Computed values

* the gas-phase oxidative addition IrCl(CO)3 + SiH4 → IrH(SiH3)Cl(CO)3: ωB97M-V//ωB97X-D3(BJ) (remark: this method missed its lab check on transition metals' reaction enthalpies) enthalpy of reaction at 298 K -60.3 kJ/mol, Gibbs free energy change for the reaction at 100 °C and 1 bar -8.5 kJ/mol, Gibbs free energy change for the reaction at 200 °C and 1 bar 5.5 kJ/mol, Gibbs free energy change for the reaction at 300 °C and 1 bar 19.2 kJ/mol, Gibbs free energy change for the reaction at 400 °C and 1 bar 32.8 kJ/mol
* gas-phase ligand exchange Pt(MeCp)(CH3)3 + SiH2Cl2 → PtH(MeCp)(CH3)2 + SiHCl2CH3: ωB97M-V//ωB97X-D3(BJ) (remark: not checked against measurements) enthalpy of reaction at 298 K -75.2 kJ/mol, Gibbs free energy change for the reaction at 100 °C and 1 bar -77.7 kJ/mol, Gibbs free energy change for the reaction at 200 °C and 1 bar -78.9 kJ/mol, Gibbs free energy change for the reaction at 300 °C and 1 bar -80.1 kJ/mol, Gibbs free energy change for the reaction at 400 °C and 1 bar -81.4 kJ/mol
* vapor-phase conversion of AlH(CH<sub>3</sub>)<sub>2</sub> and Al(C<sub>2</sub>H<sub>5</sub>)<sub>3</sub> into AlH(C<sub>2</sub>H<sub>5</sub>)(CH<sub>3</sub>) and Al(C<sub>2</sub>H<sub>5</sub>)<sub>2</sub>(CH<sub>3</sub>) by exchange of ligands: r²SCAN-D4//ωB97X-D3(BJ) (remark: not checked against measurements) enthalpy of reaction at 298 K -0.2 kJ/mol
* the gas-phase reaction Ni(Me-amd)2 → Ni(Me-amd) + Me-amd, Me-amd: N,N'-dimethylacetamidinate: RPBE//PBE0-D3(BJ) (remark: not checked against measurements) reaction enthalpy at 298 K 315.9 kJ/mol
* vapor-phase conversion of MoCl<sub>5</sub> to Mo((CH<sub>3</sub>)<sub>3</sub>CNH)Cl<sub>4</sub> by protonolysis with (CH<sub>3</sub>)<sub>3</sub>CNH<sub>2</sub> (byproduct HCl): PBE0-D3(BJ)//ωB97X-D3(BJ) (remark: the same calculation in ωB97M-V missed its lab check on transition metals' reaction enthalpies) enthalpy of reaction at 298 K -35.5 kJ/mol
* the gas-phase reaction CH3NC(CH3)NCO → CH3C(N)NCO + CH3: PBE0-D3(BJ) (remark: not checked against measurements) reaction enthalpy at 298 K 329.8 kJ/mol, entropy of reaction at 298 K and 1 bar 167 J/(mol K)
* gas-phase reaction Bi(OiPr)3 + H2O → Bi(OH)(OiPr)2 + iPrOH: PBE0-D3(BJ) (remark: not checked against measurements) reaction enthalpy at 298 K 4.5 kJ/mol, entropy of reaction at 298 K and 1 bar 55 J/(mol K)
* gas-phase oxidative addition Ru(dmbd)(CO)2 + SiH4 → RuH(SiH3)(dmbd)(CO)2, dmbd: 2,3-dimethylbutadiene: ωB97M-V//ωB97X-D3(BJ) (remark: this method missed its lab check on transition metals' reaction enthalpies; the bond is only partly broken in the product) enthalpy of reaction at 298 K -112.9 kJ/mol, Gibbs free energy change for the reaction at 100 °C and 1 bar -52.4 kJ/mol, Gibbs free energy change for the reaction at 200 °C and 1 bar -36.5 kJ/mol, Gibbs free energy change for the reaction at 300 °C and 1 bar -20.8 kJ/mol, Gibbs free energy change for the reaction at 400 °C and 1 bar -5.4 kJ/mol
* formation of WO(CH<sub>3</sub>O)(OH)Cl<sub>2</sub> from WO<sub>2</sub>Cl<sub>2</sub> and CH<sub>3</sub>OH via gas-phase addition: PW6B95-D3(BJ)//ωB97X-D3(BJ) (remark: not checked against measurements) enthalpy of reaction at 298 K -67.9 kJ/mol
* gas-phase reaction CH2CCHC(CH2)OH → CH2CCHC(CH2)O + H: ωB97M(2)//PBE0-D3(BJ) (remark: not checked against measurements) reaction enthalpy at 298 K 352.6 kJ/mol
* gas-phase reaction Al(C2H5)2(MeCp) → Al(C2H5)(MeCp)(CH2) + CH3: r²SCAN-D4//PBE0-D3(BJ) (remark: not checked against measurements) reaction enthalpy at 298 K 310.2 kJ/mol
* gas-phase reaction AlH2(NEtMe) → AlH + HNEtMe: r²SCAN-D4//PBE0-D3(BJ) (remark: not checked against measurements) reaction enthalpy at 298 K 231.5 kJ/mol
* gas-phase reaction Nb(NtBu)(NEt2)3 + HF → Nb(NtBu)F(NEt2)2 + HNEt2: r²SCAN-D4//PBE0-D3(BJ) (remark: not checked against measurements) reaction enthalpy at 298 K -105.2 kJ/mol
* gas-phase reaction CH3C(CH3)2CH3 → CH3C(CH3)CH3 + CH3: r²SCAN-D4//PBE0-D3(BJ) reaction enthalpy at 298 K 320.9 kJ/mol
* gas-phase reaction Mo(OiPr)5 → Mo(OH)(OiPr)4 + propene: ωB97M-V//PBE0-D3(BJ) (remark: not checked against measurements) reaction enthalpy at 298 K 67.6 kJ/mol, reaction Gibbs free energy at 298 K and 1 bar 12 kJ/mol, reaction Gibbs free energy at 500 K and 1 bar -27 kJ/mol, reaction Gibbs free energy at 700 K and 1 bar -67 kJ/mol
* the gas-phase reaction SiCl3(CH2CH2CH3) + cyclo[OSiH2OSiH2OSiH2OSiH2] → SiCl2(CH2CH2CH3)(OSiH2OSiH2OSiH2OSiH2Cl), second reactant: a molecular model of a siloxane ring of four Si; surface modeled: silica: r²SCAN-D4//ωB97X-D3(BJ) (remark: not checked against measurements) enthalpy of reaction at 298 K -29.7 kJ/mol
* gas-phase reaction SiH2Br2 → SiHBr + HBr: optB88-vdW//PBE0-D3(BJ) (remark: not checked against measurements) reaction enthalpy at 298 K 254.4 kJ/mol
* gas-phase reaction SiBr3Cl → SiBr2Cl + Br: RPBE//PBE0-D3(BJ) reaction enthalpy at 298 K 321.1 kJ/mol
* gas-phase reaction SiBr(CH3)3 → Si(CH2)(CH3)2 + HBr: ωB97M-V//PBE0-D3(BJ) (remark: not checked against measurements) reaction enthalpy at 298 K 322.8 kJ/mol
* gas-phase reaction WCl5 + HOSiH2OSiH2OH → W(OSiH2OSiH2OH)Cl4 + HCl, second reactant: a molecular model of a pair of neighbouring silanols; surface modeled: silica: ωB97M-V//ωB97X-D3(BJ) (remark: not checked against measurements; the new group bends back onto the metal, which a surface may not allow; strong spin-orbit coupling is left out) enthalpy of reaction at 298 K -91.0 kJ/mol, Gibbs free energy change for the reaction at 100 °C and 1 bar -68.6 kJ/mol, Gibbs free energy change for the reaction at 200 °C and 1 bar -63.5 kJ/mol, Gibbs free energy change for the reaction at 300 °C and 1 bar -58.5 kJ/mol, Gibbs free energy change for the reaction at 400 °C and 1 bar -53.8 kJ/mol
* gas-phase reaction CH3CH(CH3)NC(CH3)NC(CH3)CH3 → CH3C(CH3)NC(CH3)N + CH3CHCH3: PBE0-D3(BJ) (remark: not checked against measurements) reaction enthalpy at 298 K 306.3 kJ/mol, entropy of reaction at 298 K and 1 bar 208 J/(mol K)
* the gas-phase reaction TaCl4(NEt2) → TaHCl4 + EtN=CHMe: r²SCAN-D4//PBE0-D3(BJ) (remark: not checked against measurements) reaction enthalpy at 298 K 193.6 kJ/mol
* gas-phase reaction Si(CH3)2(N(CH3)2)2 + Si(NH2)4 → Si(CH3)2(N(CH3)2)(NHSi(NH2)3) + HN(CH3)2, second reactant: a molecular model of an amino group; surface modeled: silicon nitride: PW6B95-D3(BJ)//ωB97X-D3(BJ) (remark: not checked against measurements) enthalpy of reaction at 298 K -16.1 kJ/mol
* gas-phase reaction Al(CH2CHCH2)I2 → Al(CH2CHCH2)I + I: r²SCAN-D4//PBE0-D3(BJ) (remark: not checked against measurements) reaction enthalpy at 298 K 301.8 kJ/mol